Calculated properties

rhombohedral AgCu6 in No. 148 was studied in DFT-PBEsol, where its bulk modulus equals 158 GPa.
Within OFR2, Hf2Fe2Cu in C2/c is found to have a density of states within about 0.4 eV of the Fermi level of 1.019 states/eV per atom.
tetragonal Ti8Si in No. 139 was studied in TM (remark: doubtful: it includes the strain energy of another functional's geometry), where its energy of formation equals -0.20 eV per atom.
Within r²SCAN-L, In substituting for Zn (8-fold site) in hexagonal CaCu2Zn9 in No. 191 (1 in 27) is found to have a density of states within about 0.4 eV of the Fermi level of 0.250 states/eV per atom.
Within DFT-PBEsol, a neutral Pt monovacancy (site 2 of 5) in monoclinic Y2Pt8P in No. 8 (33-atom cell) is found to have a density of states within about 0.4 eV of the Fermi level of 0.473 states/eV per atom.
Within HISS, a sheet of CaPS3 in R-3 (1 layer) is found to have an electron affinity of 3.51 eV.
monoclinic ThZrTiO6 in No. 8 was studied in DFT-HSE06, where its calculated widest gap near the Fermi level equals 5.021 eV and its calculated gap between filled and empty levels equals 5.021 eV.
Within DFT-PBEsol, the (101) surface of SrGa6 in P4/nbm (11.9 Å film) is found to have a mean distance to the nearest neighbour of 2.671 Å, a distance between the film's outermost nuclei of 10.79 Å and a shortest distance between two atoms of 2.453 Å.
Within DFT-PBEsol, W substituting for Zr in tetragonal Zr2Si in No. 140 (1 in 16) is found to have a density of states within about 0.4 eV of the Fermi level of 0.534 states/eV per atom.
The (110) surface of La2O in P4/mmm (7.7 Å film) was studied in BEEF-vdW, where its work function equals 2.74 eV.
tetragonal BaAg2Al2(100) in No. 129 (9.2 Å film) was studied in r²SCAN+SOC, where its work function equals 3.32 eV.
Pd substituting for Si in hexagonal SiO2 in No. 182 (1 in 12) was studied in DFT-r2SCAN (remark: doubtful), where its net spin moment of the cell equals 2 μB and its largest spin moment on one atom equals 1.015 μB.
tetragonal Ti2NbCu12 in No. 87 was studied in r²SCAN+rVV10 (remark: doubtful: it includes the strain energy of another functional's geometry), where its energy of formation equals -0.01 eV per atom.
Within DFT-PBEsol, the (100) surface of Cd3S2Te in Imm2 (4.3 Å film) is found to have an ionization potential of 5.75 eV.
Within DFT-PBEsol, orthorhombic YPt2Si(100) in No. 62 (3.6 Å film) (remark: doubtful) is found to have a density of states within about 0.2 eV of the Fermi level of 0.628 states/eV per atom.
A (0001) surface slab of Ni2AgIn2 (about 10 Å thick (on the ordered crystal's own axes), with Pd for the outermost In) was studied in optPBE-vdW, where its work function equals 4.41 eV.
FeGa3 in P42/mnm was studied in PBEsol+DMFT, where its largest lasting moment of a d shell in the paramagnet equals 0.027 μB and its largest instantaneous moment of a d shell equals 1.639 μB.
Within DFT-PBEsol, Ga substituting for Al (next to 4 Al and 12 Fe) in ScFe8Al3 in P3m1 (1 in 9) is found to have a density of states within about 0.4 eV of the Fermi level of 1.076 states/eV per atom, a spin polarisation near the Fermi level of -0.35 %, a net spin moment of the cell of 24.1 μB and a largest spin moment on one atom of 1.310 μB.
Within DFT-HSE06, tetragonal Nb4CoAs(101) in No. 124 (5.9 Å film) is found to have a calculated band gap of 0.00 eV.
Hg substituting for In (site 4 of 7) in monoclinic In7GaAs6Sb2 in No. 6 (14.3% Hg) was studied in r²SCAN+D3(BJ)+SOC, where its calculated gap between filled and empty levels equals 0.000 eV.
A neutral W monovacancy (10-fold site) in orthorhombic W2B3 in No. 44 (25-atom cell, B-rich) was studied in TM (remark: doubtful: it includes the strain energy of another functional's geometry), where its defect formation energy equals 1.89 eV.
Within DFT-PBEsol, orthorhombic TaW3Mo8(001) in No. 71 (14.2 Å film) is found to have a work function of 4.00 eV.
Al substituting for Pt in L12 MnPt3 (1 in 24) was studied in HSE12 (remark: doubtful), where its net spin moment of the cell equals 39.66 μB.
Within PET-OMAD-S (machine-learned potential), La substituting for Y in trigonal Mg3Y3PdGa2 in No. 157 (1 in 9) is found to have a substitution energy of 0.31 eV.